The (100) face of ordered SrSe0.8Te0.2 (I4/m, #87) (19.9 Å thick film) was studied in PBEsol, where its IP equals 4.44 eV.
Within HSE06, zinc incorporated on the copper sublattice (next to 4 As and 6 Cu) in Cu4CaAs2 (R-3m, #166) (1 out of 16) is found to have a DOS near EF (about ±0.4 eV) of 0.118 states/eV per atom.
Indium incorporated on the lead sublattice (site 3 of 3) in ordered PbS0.25Se0.75 (Pmm2, #25) (12.5% In substitution) was studied in SCAN+rVV10, where its theoretical HOMO-LUMO gap equals 0.000 eV.
The (100) face of SnPtSe (Pca21, #29) (6.3 Å thick film) was studied in PBEsol, where its electron affinity χ equals 4.36 eV.
Within AM05, the (110) face of Au4Ni (I4/m, #87) (8.9 Å thick film) is found to have a surface formation energy of 1.58 J/m2.
The (001) face of GaNb (I41/amd, #141) (14.8 Å thick film) was studied in r2SCAN, where its surface formation energy equals 2.31 J/m2.
Within MS-B86bl, the (001) face of NiIr (I41/amd, #141) (5.6 Å thick film) is found to have a surface formation energy of 3.17 J/m2.
Within HSE06, a neutral niobium interstitial in NbAg3Se2Te2 (Cmm2, #35) (32-atom supercell) is found to have a theoretical largest energy gap near the Fermi level of 0.945 eV, a theoretical HOMO-LUMO gap of 0.945 eV, a net spin magnetization integrated over the cell of 1 Bohr magnetons and a largest single-site spin moment (m_max) of 0.678 Bohr magnetons.
The (010) face of SnPbSSe (P21/m, #11) (6.3 Å thick film) was studied in HSE12s, where its theoretical smallest direct gap equals 1.323 eV.
Within r2SCAN, La substituting for Mo in MoP (P3m1) (1 in 18) is found to have a DOS near EF (about ±0.4 eV) of 0.414 states/eV per atom.
Mercury incorporated on the aluminum sublattice (site 1 of 5) in titanium trialuminide (I4/mmm, #139) (8.33% Hg substitution) was studied in vdW-DF-cx, where its DOS near EF (about ±0.4 eV) equals 0.437 states/eV per atom.
Within r2SCAN, the (001) surface of MgV5Ru6 (Immm) (12.6 Å film) is found to have a vacuum work function of 4.87 eV.
Within MACE-MPA-0+D3(BJ) (machine-learned potential), Ca2PtO4 (Pbam) is found to have a Hill shear modulus of 54.77 GPa, a VRH Young's modulus of 143.6 GPa, a Voigt-Reuss-Hill Poisson ratio ν_VRH of 0.311, a vL (polycrystal) of 5.568 km/s, a polycrystalline shear wave velocity of 2.917 km/s and a ΘD (elastic) of 418.5 K.
Within MS1, Ta substituting for Hf in SrHfIr2Al (I-4m2) (1 in 5) is found to have a DOS near EF (about ±0.4 eV) of 0.522 states/eV per atom.
FeCo4Ni8 (C2/m) was studied in r2SCAN, where its unit cell dimension a equals 7.854 Å, its b equals 3.466 Å, its c equals 10.21 Å, its ρ equals 9.123 g/cm^3, its average nearest-neighbor distance equals 2.450 Å and its conventional-cell β equals 94.62 deg.
The (11-20) face of Cd4NaP3 (R-3m, #166) (4.3 Å thick film) was studied in PBEsol+D3(BJ), where its electron affinity χ equals 2.49 eV.
A neutral iridium-on-manganese antisite defect in Ir3Mn (I4/mmm, #139) (iridium-rich, 32 atoms/cell) was studied in r2SCAN+rVV10 (remark: doubtful: it includes the strain energy of another functional's geometry), where its formation enthalpy equals 0.04 eV.
Within HSE06, the (110) face of GaPtGe (F-43m, #216) (6.3 Å thick film) is found to have a theoretical electronic band gap of 0.00 eV.
The (010) face of CuSc3 (Pnma, #62) (8.7 Å thick film) was studied in r2SCAN, where its average nearest-neighbor distance equals 2.572 Å, its film thickness measured between the outermost atomic centers equals 7.370 Å and its shortest interatomic contact equals 2.545 Å.
neptunium monoxide (Fm-3m, #225) was studied in SevenNet-l3i5 (machine-learned potential), where its vL (polycrystal) equals 4.572 km/s, its polycrystalline shear wave velocity equals 2.596 km/s and its ΘD (elastic) equals 353.7 K.
A sheet of ordered ZrSe1.5Te0.5 was studied in PBEsol, where its vacuum work function equals 5.07 eV.
Within WC+SOC, ordered MgTe0.25S0.75 (Amm2, #38) is found to have an electron effective mass of 0.25 m₀.
Within vdW-DF-cx, Sc6As4SeS (C2, #5) (remark: doubtful: it includes the strain energy of another functional's geometry) is found to have a mixing energy relative to Sc3As2Se and Sc3As2S in the C2/c structure of 1.021 meV per atom.
Neutral argon in an interstitial position in InPt4Hf (P21/m, #11) (24-atom supercell) was studied in HSE12, where its DOS near EF (about ±0.4 eV) equals 0.202 states/eV per atom.